## gaseous dicobalt octacarbonyl (Co2(CO)8), C atom (bonded to O and 2 Co; one of 8 alike), isolated molecule
RPBE ΔSCF on r2SCAN+rVV10 geometries results
vacuum-referenced C 1s core-level binding energy calibrated against one experimental peak: 293.03 eV
C 1s XPS peak shift in binding energy, referenced to C with 4 bonded H neighbours in CH₄ vapour: 2.19 eV

## polar orthorhombic hafnium dioxide (space group Pca2₁), point defect Al_{Hf}, charge +1, spin 1, about C1 symmetry, nucleus: O with 1 Al at 1.94 Å and 3 Hf at 2.14 to 2.39 Å, 2.68 Å from the atom with the most spin
DD-PBE0 on HSE06 geometries results
remark: a lower, rearranged state exists; the electron may be partly the host's own; the sign means little, as η is near 1
CQ(¹⁷O): -1.22 MHz

## diamond-cubic germanium, silver interstitial migration, path: the lowest for long-range travel, charge +1
HSE06 results
remark: the same calculation in r2SCAN missed its lab check
lowest principal value of the migration dipole tensor, P_saddle − ⟨P_ground⟩ with the ground state averaged over its orientations (positive when it dilates the lattice): -1.5 eV
second-largest eigenvalue of the migration dipole tensor P_sad − ⟨Pgs⟩, ground state averaged over its orientations, positive sign for dilation: 3.0 eV
largest eigenvalue of ΔPij = Pij(saddle) − ⟨Pij(ground state)⟩ averaged over orientations (positive for lattice expansion): 3.0 eV

## Mo (molybdenum) (space group Im-3m), free-standing 0.18 nm thick (111) film, thickness of 2 atomic planes
PBEsol on rescaled r2SCAN geometries results
N(EF) (with broadening, EF within the gap): 0.000 states/(eV atom)